DFT results

PBEsol ΔSCF on r²SCAN+rVV10 geometries run on hydroxylated monoclinic HfO2(-111), with 2.3 terminal OH and 2.3 bridging OH per nm², Hf atom (bonded to 4 I, and to O of the surface) of intact adsorbed HfI4, coverage 0.76 per nm² (remark: not checked against measurements; at best metastable, as a reacted form is lower; a bond of the surface opens; less sure for a transition metal in a compound) finished: core-level Hf 4f7/2 binding-energy shift (relative to Hf bonded to 4 I in gaseous HfI4) = -1.21 eV